{"compound": "PbMgCd4O2(OH)6F4", "space_group": "Pm", "method": "G0W0 from HSE06", "minimum direct energy gap E_g from HSE06-based G₀W₀ [eV]": 4.05, "smallest vertical gap relative to the band gap E_g, both from HSE06-based G₀W₀ [eV]": 0.09}
{"compound": "Cu5FeGa6O13", "space_group": "P-6m2", "method": "r2SCAN+U", "net spin moment [μB per atom]": 0.00}